| crystal | space group | case | theory | remark | top zone-centre optical mode [cm-1] | observed |
|---|---|---|---|---|---|---|
| Sn₃Co₆V₂Ti | #71 | - | DFT-PBEsol | without LO-TO splitting | 269 | - |
| Al₂In₂P₃Sb | #38 | - | DFT-PBEsol | without LO-TO splitting | 413 | - |
| Ga₄V₂Hf | #139 | - | DFT-PBEsol | without LO-TO splitting | 307 | - |
| HgCd₂Mg₂SeTe₄ | #8 | (010) plane strained biaxially by -3%, remaining dimensions unchanged | PET-MAD-S 1.6+D3(BJ) (machine-learned potential) | without LO-TO splitting | 315 | - |
| SnMnS₄ | #10 | +3% [010]/[001] shear strain | r2SCAN+rVV10 | without LO-TO splitting | 357 | - |
| VLiTe₂ | #194 | +2% biaxial strain parallel to (0001) | DFT (LDA) | without LO-TO splitting | 336 | - |
| MgCdZn3Se5 | R3m | - | DFT (r2SCAN) | without LO-TO splitting | 322 | - |
| AlAgZr | #187 | uniaxial [0001] strain of -0.75% | BLYP | without LO-TO splitting | 278 | - |
| Hf2ZnAl3 | R-3m | - | DFT-PBEsol | without LO-TO splitting | 485 | - |
| AgMgCsS₂ | #67 | - | PET-OMAD-S+D3(BJ) (machine-learned potential) | without LO-TO splitting | 403 | - |
| InCu₂Rh | #123 | uniaxial [001] strain of +1.2% | DFT-PBEsol | without LO-TO splitting | 231 | - |
| PdPtYLa | #38 | - | PET-MAD-S 1.6 (machine-learned potential) | without LO-TO splitting | 142 | - |
| AlB₄N₅ | #44 | - | DFT (r2SCAN) | without LO-TO splitting | 1163 | - |
| Sn₃CuBa | #107 | - | PET-OMat-S (machine-learned potential) | without LO-TO splitting | 162 | - |
| γ-H4NBr | P4/nmm | +0.75% uniaxial strain along [100] | PBEsol+D3 | without LO-TO splitting | 3089 | unstrained H4NBr (phase II, disordered cubic (CsCl type), P-43m): highest zone-centre phonon 3135 cm⁻¹ (single crystal, 300 K, F2 N-H stretch (nu3), highest Raman-active fundamental, Raman scattering) |
| Al₃RhS₆ | #148 | uniaxially strained by +1.6% along [0001], zero transverse strain | DFT-PBEsol | without LO-TO splitting | 392 | - |